Within WC, a β-Co(1 1 1) slab (film thickness 10.0 Å) is found to have a DOS at the Fermi level of 1.385 states/eV per atom, a spin polarization P close to the Fermi level of -77.49 % and a largest local spin magnetic moment μ_spin of 1.773 μ_B. Within DFT (PBEsol), Ga2Se3 (gallium selenide) (space group R-3c) is found to have a DOS at the Fermi level of 0.016 states/eV per atom. The (11-20) surface plane of ScNbC2 (scandium niobium carbide) (space group R-3m) (film thickness 4.8 Å) was studied in rev-vdW-DF2, where its DOS at the Fermi level equals 0.526 states/eV per atom. A (111) surface slab of In (approximately 9 Å thick, with Sn on the outermost In sites) was studied in DFT (PBE) (remark: doubtful), where its DOS at the Fermi level equals 0.696 states/eV per atom.